Simulation summary

DFT (PBEsol) run on Zr5Te4 in I4/m, (101) surface, 7.2 Å film finished: DOS near E_F (about ±0.2 eV) = 0.987 states/eV per atom
r2SCAN meta-GGA run on ZnIrSr2 in R3m finished: DOS near E_F (about ±0.2 eV) = 0.700 states/eV per atom, mean Fermi speed = 4.215 10⁵ m/s